Simulation summary

DFT-PBEsol run on Ba₂PI in R3̄m finished: hole effective mass mh* harmonically averaged over directions = 1.230 m_0, isotropic shear modulus μ (Hill approximation) = 15.28 GPa, E_VRH = 38.92 GPa, elastic constant C11 = 51.83 GPa, elastic constant C12 = 16.74 GPa
DFT-PBEsol run on MgGeN2 in R3m (remark: doubtful: the gap is so narrow that the bands may be inverted) finished: hole effective mass mh* harmonically averaged over directions = 0.285 m_0
GLLB-SC run on LiF in Fm-3m, at 12 GPa (remark: doubtful: the pseudopotential, basis or grid may have caused an error) finished: hole effective mass mh* harmonically averaged over directions = 0.033 m_0
DFT (LDA) run on chalcopyrite LiGaSe₂ finished: hole effective mass mh* harmonically averaged over directions = 0.414 m_0, isotropic shear modulus μ (Hill approximation) = 17.66 GPa, E_VRH = 46.59 GPa, elastic constant C11 = 58.25 GPa, elastic constant C12 = 29.69 GPa
PBEsol+D3(BJ) run on ZnSe, at the lattice parameters of ZnS finished: hole effective mass mh* harmonically averaged over directions = 0.236 m_0; vs observed: unstrained ZnSe (zincblende, F-43m): hole mass 0.6 m_e (300 K)
DFT-PBEsol run on cooperite (PtS), -1.5% uniaxial strain parallel to [001] (remark: doubtful) finished: hole effective mass mh* harmonically averaged over directions = 0.337 m_0
DFT-PBE run on HfSiC₂ in P3m1, +2% uniaxial strain parallel to [11̄00] finished: hole effective mass mh* harmonically averaged over directions = 1.980 m_0, E_strain = 3.313 meV per atom, uniaxial normal stress (compression negative) = 4.030 GPa
DFT-PBEsol run on InAlN₂ in R3m, +3% biaxial strain parallel to (0001), zero out-of-plane strain finished: hole effective mass mh* harmonically averaged over directions = 0.285 m_0, E_strain = 25.57 meV per atom, ⟨σ∥⟩ (tension positive) = 10.02 GPa
SCAN run on BeZnS₂ in P4̄m2, -3.6% [001] uniaxial strain, lateral dimensions fixed finished: hole effective mass mh* harmonically averaged over directions = 0.449 m_0, E_strain = 10.00 meV per atom, uniaxial normal stress (compression negative) = -5.202 GPa
GLLB-SC run on B1 SrTe, under biaxial strain of -1.2% in the (110) plane finished: hole effective mass mh* harmonically averaged over directions = 0.405 m_0
DFT-PBEsol run on AlBP₂ in P4̄m2, 10 GPa (remark: doubtful: the gap is so narrow that the bands may be inverted) finished: hole effective mass mh* harmonically averaged over directions = 0.311 m_0
DFT (LDA) run on α-B in R3̄m, under biaxial strain of -1.6% in the (101̄0) plane finished: hole effective mass mh* harmonically averaged over directions = 0.284 m_0; vs observed: unstrained B (β-rhombohedral, R-3m): hole mass 1.8 m_e
DFT-PBE run on B1 NaH finished: hole effective mass mh* harmonically averaged over directions = 1.482 m_0, isotropic shear modulus μ (Hill approximation) = 19.27 GPa, E_VRH = 45.28 GPa, elastic constant C11 = 43.76 GPa, elastic constant C12 = 12.93 GPa
DFT-r2SCAN run on normal spinel MgAl₂O₄ finished: hole effective mass mh* harmonically averaged over directions = 2.616 m_0
GFN1-xTB (tight binding) run on InB₃N₄ in P4̄3m, +1.5% biaxial strain parallel to (001), zero out-of-plane strain finished: hole effective mass mh* harmonically averaged over directions = 1.062 m_0, E_strain = 6.263 meV per atom, ⟨σ∥⟩ (tension positive) = 7.909 GPa
AM05 run on zinc-blende ZnS finished: hole effective mass mh* harmonically averaged over directions = 0.374 m_0; vs observed: hole mass 0.59 m_e (zincblende, 300 K)
revPBE run on InP, -2.25% [001] uniaxial strain, lateral dimensions fixed finished: hole effective mass mh* harmonically averaged over directions = 0.099 m_0, E_strain = 3.584 meV per atom, uniaxial normal stress (compression negative) = -1.895 GPa; vs observed: unstrained InP (F-43m): hole mass 0.4 m_e (averaged)
PBE+D3(BJ) run on rutile MgF₂ in P4₂/mnm, +1% uniaxial strain parallel to [001] finished: hole effective mass mh* harmonically averaged over directions = 3.024 m_0, E_strain = 0.425 meV per atom, uniaxial normal stress (compression negative) = 1.601 GPa
DFT-PBEsol run on Li₂CN₂ in I4/mmm, under biaxial strain of -1.5% in the (001) plane finished: hole effective mass mh* harmonically averaged over directions = 1.087 m_0, isotropic shear modulus μ (Hill approximation) = 15.39 GPa, E_VRH = 42.27 GPa, elastic constant C11 = 65.90 GPa, elastic constant C12 = 35.55 GPa
DFT-PBEsol run on NaI in Fm3̄m finished: hole effective mass mh* harmonically averaged over directions = 0.735 m_0, isotropic shear modulus μ (Hill approximation) = 9.13 GPa, E_VRH = 23.26 GPa, elastic constant C11 = 36.08 GPa, elastic constant C12 = 7.60 GPa; vs observed: shear modulus 8.5 GPa (cubic, 293 K, polycrystal average from single-crystal data), Young's modulus 21.85 GPa (NaCl structure, polycrystal, 298 K, Voigt-Reuss-Hill average of single-crystal constants, from single-crystal elastic constants), C11 30.25 GPa, C12 9.15 GPa (NaCl type, single crystal, 298 K)
DFT-PBEsol run on rock-salt SrS, +3% shear, axes [001] and [110] finished: hole effective mass mh* harmonically averaged over directions = 0.554 m_0, isotropic shear modulus μ (Hill approximation) = 34.57 GPa, E_VRH = 85.26 GPa, E_strain = 1.956 meV per atom, shear stress τ = 0.786 GPa
LAK run on hexagonal La₂O₂S finished: hole effective mass mh* harmonically averaged over directions = 1.725 m_0
optB88-vdW run on rorisite (CaFCl) in P4/nmm, +3% biaxial strain in the (001) plane (remark: doubtful) finished: hole effective mass mh* harmonically averaged over directions = 1.696 m_0
DFT-PBEsol run on CdTe, under biaxial strain of -2.4% in the (001) plane finished: hole effective mass mh* harmonically averaged over directions = 0.133 m_0, isotropic shear modulus μ (Hill approximation) = 13.56 GPa, E_VRH = 36.94 GPa, E_strain = 5.407 meV per atom, ⟨σ∥⟩ (tension positive) = -1.032 GPa; vs observed: unstrained CdTe (F-43m): shear modulus 14.2 GPa, Young's modulus 38.4 GPa; unstrained CdTe (zincblende, F-43m): hole mass 0.66 m_e (77 K)
DFT (LDA) run on Li₂ZrN₂ in P3̄m1, under biaxial strain of -0.8% in the (0001) plane finished: hole effective mass mh* harmonically averaged over directions = 0.502 m_0, E_strain = 1.885 meV per atom, ⟨σ∥⟩ (tension positive) = -3.477 GPa
DFT-PBEsol run on ScAl₂GaN₄ in R3̄m finished: hole effective mass mh* harmonically averaged over directions = 0.690 m_0
DFT (LDA) run on PbFI in P4/nmm finished: hole effective mass mh* harmonically averaged over directions = 0.666 m_0
DFT-PBEsol run on CaCP₂ in R3̄m finished: hole effective mass mh* harmonically averaged over directions = 0.209 m_0, elastic constant C11 = 35.87 GPa, elastic constant C12 = 27.79 GPa, elastic constant C13 = 29.42 GPa, elastic constant C33 = 67.54 GPa
DFT (LDA) run on ScInN₂ in R3m finished: hole effective mass mh* harmonically averaged over directions = 0.969 m_0
DFT-PBEsol run on GaAlSb2 in P-4m2 finished: hole effective mass mh* harmonically averaged over directions = 0.092 m_0, isotropic shear modulus μ (Hill approximation) = 30.10 GPa, E_VRH = 75.95 GPa, elastic constant C11 = 98.89 GPa, elastic constant C12 = 21.55 GPa
WC run on NaBr in Fm-3m, on the lattice of NaCl finished: hole effective mass mh* harmonically averaged over directions = 0.806 m_0
DFT-r2SCAN run on InGa₂PAs₂ in I4̄m2 finished: hole effective mass mh* harmonically averaged over directions = 0.129 m_0